Calculated properties

Compound	Space group	System	Functional	Remark	Result
CaMn(BO3)2	R-3	-	HSE06 hybrid DFT	the magnetic order is undecided	largest atomic magnetic moment 2.63 μ_B; saturation magnetisation μ_0M_s 0.00 T; lowest energy among non-FM spin configurations, referenced to FM 0.0 meV per magnetic atom
α-Na₂S₂	-	(112̄1) slab	r2SCAN+rVV10	may be polar	surface energy σ 0.53 J/m²